PBE0-D3(BJ)//ωB97X-D3(BJ) gives gaseous GaMe(NH2)2 (name: diamido(methyl)gallium) (remark: not checked against measurements) an AIE of 8.48 eV.